Computed values

At the r2SCAN+rVV10 level, the reaction N-H* + HfCp(NMe2)3 → N-Hf(C5H5)(NMe2)2* + HNMe2 (HfCp(NMe2)3 = (cyclopentadienyl)tris(dimethylamido)hafnium) at a full inhibitor layer of trichloro(propyl)silane (bound by Si(nPr)Cl3 + H* → SiC3H7Cl2* + HCl; 2.6 per nm²), less one molecule per cell, on amorphous Si3N4, surface groups: 4.3 NH2/nm² + 4.3 NH/nm² (1.16 nm² cell) (remark: one patch of a glass that a learned potential made; the slab has a lower form) shows a transition-state Bader charge of the reacting H atom of 0.46 e and a transition-state Bader charge of the reacting Hf atom of 2.37 e.

According to r2SCAN+rVV10, the reaction benzotriazole → C6H4N3* + H* (by N-H scission) on clean Mo(110) (1.12 nm² cell) has a transition-state Bader charge of the reacting H atom of 0.07 e.

According to r2SCAN+rVV10, the reaction O-H* + InMe3 → O-InMe2* + CH4 (InMe3 = trimethylindium) at a full inhibitor layer of (dimethylamino)trimethylsilane (bound by SiMe3(NMe2) + H* → SiC3H9* + C2H7N; 2.8 per nm²), less one molecule per cell, on amorphous SiO2 with 4.1 OH/nm² (1.45 nm² cell) (remark: one patch of a glass that a learned potential made; the slab has a lower form) has a transition-state Bader charge of the reacting H atom of 0.53 e, a transition-state Bader charge of the reacting In atom of 1.39 e and a transition-state Bader charge of the reacting C atom of -0.46 e.

According to r2SCAN+rVV10, the reaction O-H* + hexyne → O-(hexyne·H)* (hexyne = 3-hexyne) on amorphous HfO2 with 6.7 OH/nm² (1.19 nm² cell) (remark: one patch of a glass that a learned potential made) has a transition-state Bader charge of the reacting H atom of 0.62 e and a transition-state Bader charge of the reacting C atom of -0.40 e.

According to r2SCAN+rVV10, the reaction O-H* + HfCl4 → O-HfCl3* + HCl at a full inhibitor layer of trimethoxy(propyl)silane (bound by Si(nPr)(OMe)3 + H* → SiC5H13O2* + CH4O; 1.6 per nm²), less one molecule per cell, on amorphous Ta2O5 with 4.7 OH/nm² (1.27 nm² cell) (remark: one patch of a glass that a learned potential made; the slab has a lower form) has a transition-state Bader charge of the reacting H atom of 0.42 e, a transition-state Bader charge of the reacting Hf atom of 2.56 e and a transition-state Bader charge of the reacting Cl atom of -0.44 e.

According to r2SCAN+rVV10, the reaction O-H* + HfCl4 → O-HfCl3* + HCl at a full inhibitor layer of (dimethylamino)trimethylsilane (bound by SiMe3(NMe2) + H* → SiC3H9* + C2H7N; 2.5 per nm²) on disordered RuO2 adlayer on Ru(0001) with surface OH coverage of 3.8 per nm² (model of native RuOx on Ru) (1.57 nm² cell) (remark: one patch of a glass that a learned potential made; other bonds change too; the inhibitors move aside, over an unknown barrier) has a transition-state Bader charge of the reacting H atom of 0.43 e, a transition-state Bader charge of the reacting Hf atom of 2.57 e and a transition-state Bader charge of the reacting Cl atom of -0.41 e.

According to r2SCAN+rVV10, the reaction O-H* + AlMe2(OiPr) → O-AlMe2* + iPrOH (AlMe2(OiPr) = isopropoxodimethylaluminium) at a full inhibitor layer of bis(dimethylamino)dimethylsilane (bound by SiMe2(NMe2)2 + H* → SiC4H12N* + C2H7N; 1.8 per nm²) on amorphous Al2O3 with 7.2 OH per nm² (1.11 nm² cell) (remark: one patch of a glass that a learned potential made; the slab has a lower form) has a transition-state Bader charge of the reacting H atom of 0.64 e and a transition-state Bader charge of the reacting Al atom of 2.46 e.

At the r2SCAN+rVV10 level, the reaction CH3(g) + H* → CH4(g) (abstraction by a radical) at a surface C atom on H-covered diamond(001)-2×1 (1.01 nm² cell) shows a transition-state Bader charge of the reacting H atom of 0.15 e.

According to r2SCAN+rVV10, the reaction O-H* + Hf(MeCp)2Me2 → O-Hf(MeCp)2Me* + CH4 (Hf(MeCp)2Me2 = dimethylbis(methylcyclopentadienyl)hafnium) on hydroxylated m-ZrO2(-111) with 4.5 × 10¹⁴ bridging OH/cm² (1.33 nm² cell) has a transition-state Bader charge of the reacting H atom of 0.48 e, a transition-state Bader charge of the reacting Hf atom of 2.25 e and a transition-state Bader charge of the reacting C atom of -0.41 e.

At the r2SCAN+rVV10 level, the reaction O-H* + Mo(cht)(CO)3 → O-Mo(CO)3(cht·H)* (Mo(cht)(CO)3 = tricarbonyl(cycloheptatriene)molybdenum) on TiN(111) covered by a complete O layer continuing the N sublattice, with H on one third of the O atoms (0.93 nm² cell) (remark: crowded by its periodic images) shows a transition-state Bader charge of the reacting H atom of 0.46 e, a transition-state Bader charge of the reacting Mo atom of 1.38 e and a transition-state Bader charge of the reacting C atom of -0.22 e.

According to r2SCAN+rVV10, the reaction CH3(g) + H* → CH4(g) (abstraction by a radical) at a surface C atom on hydrogen-terminated 4H-SiC(000-1) surface (0.98 nm² cell) has a transition-state Bader charge of the reacting H atom of 0.15 e.

According to r2SCAN+rVV10, the reaction Ga(CH3)2* + H* → GaCH3* + CH4(g) (elimination from an adsorbed fragment; the group's CH3 leaves with the other site's H) at two bonded surface atoms (Ga-H and N-Ga(CH3)2) on otherwise clean GaN(10-10) (1.32 nm² cell) has a transition-state Bader charge of the reacting H atom of -0.08 e and a transition-state Bader charge of the reacting C atom of -0.35 e.

According to r2SCAN+rVV10, the reaction O-H* + RuO4 → O* and (RuO4·H)* on native oxide of tungsten, modeled as amorphous WO3 with 4.1 OH per nm² (1.46 nm² cell) (remark: one patch of a glass that a learned potential made) has a transition-state Bader charge of the reacting H atom of 0.65 e.

At the r2SCAN+rVV10 level, the reaction O-H* + WF6 → O-WF5* + HF (first ligand exchange) on amorphous InGaZnO4 with 6.9 OH/nm² (1.16 nm² cell) (remark: one patch of a glass that a learned potential made; other bonds change too) shows a transition-state Bader charge of the reacting H atom of 0.72 e, a transition-state Bader charge of the reacting W atom of 3.41 e and a transition-state Bader charge of the reacting F atom of -0.76 e.

At the r2SCAN+rVV10 level, the reaction [C6H5N]H* + Hf(NMe2)4 → [C6H5N]Hf(NMe2)3* + HNMe2 (Hf(NMe2)4 = tetrakis(dimethylamido)hafnium) at a full inhibitor layer of aniline (bound by aniline → C6H6N* + H*; 4.5 per nm²), less one molecule per cell, on bare C54-TiSi2(001) (1.57 nm² cell) (remark: the slab has a lower form) shows a transition-state Bader charge of the reacting H atom of 0.48 e and a transition-state Bader charge of the reacting Hf atom of 2.39 e.

At the r2SCAN+rVV10 level, the reaction Hthd → thd* + H* (by O-H scission; Hthd = 2,2,6,6-tetramethyl-3,5-heptanedione (enol)) on clean Ru(0001) (1.57 nm² cell) shows a transition-state Bader charge of the reacting H atom of 0.14 e.

At the r2SCAN+rVV10 level, the reaction O-H* + HfCp(OMe)3 → O-Hf(C5H5)(OMe)2* + MeOH (HfCp(OMe)3 = (cyclopentadienyl)trimethoxohafnium) on amorphous TiO2 with 4.1 OH per nm² (1.46 nm² cell) (remark: one patch of a glass that a learned potential made) shows a transition-state Bader charge of the reacting H atom of 0.63 e and a transition-state Bader charge of the reacting Hf atom of 2.58 e.

According to r2SCAN+rVV10, the reaction O-H* + MoOF4 → O-MoF4(OH)* on Cu2O(100) surface bearing 5.6 bridging OH groups per nm², representing the native oxide of copper (1.43 nm² cell) has a transition-state Bader charge of the reacting H atom of 0.63 e and a transition-state Bader charge of the reacting Mo atom of 2.77 e.

At the r2SCAN+rVV10 level, the reaction O-H* + HfCp(OMe)3 → O-Hf(OMe)3* + CpH (HfCp(OMe)3 = (cyclopentadienyl)trimethoxohafnium) on amorphous MoO3 with 4.1 OH per nm² (a model of molybdenum's native oxide) (1.46 nm² cell) (remark: one patch of a glass that a learned potential made) shows a transition-state Bader charge of the reacting H atom of 0.41 e and a transition-state Bader charge of the reacting Hf atom of 2.66 e.